DFT results

Calculations on SrCu₂SbF₈ in P1̄ with DFT-HSE06 yield a calculated energy gap of 0.00 eV.
Calculations on the zirconium selenide Zr₅Se₈ in R3̄m with DFT-r2SCAN yield a formation energy from the elements of -1.59 eV per atom.